Simulation summary

(101)-oriented alpha-cristobalite SiO2 with 4.9 Q3 Si-OH surface sites per nm², gain peak (mostly the O-H stretch of OH bonded to Si) in the infrared difference spectrum (after less before, reacting groups only, field normal to the surface, 20 cm-1 line width) of the step O-HfCl3* + MeNH2 → O-HfCl2(NHMe)* + HCl (earlier: HfCl4 binds at O-H and loses Cl as HCl), simulation cell of 1.6 nm² by r2SCAN+rVV10 (remark: such values missed their lab check in r2SCAN+rVV10; the product may have lower forms) → harmonic frequency ω 3828 cm⁻¹